First-principles data

Compound, Space group, experiment, Method, Enthalpy of formation [eV atom⁻¹]
rooseveltite (BiAsO4), -, "BiAsO4 (phase not stated): formation enthalpy -795.21 kJ/mol, or -1.3736 eV/atom (298.15 K)", r2SCAN+rVV10, -1.5
As3 O7 Ru1, No. 20, -, DFT (r2SCAN), -1.0